LaCeVN4 [Cmcm] / HSE06 / calculated band-gap energy: 0.00 eV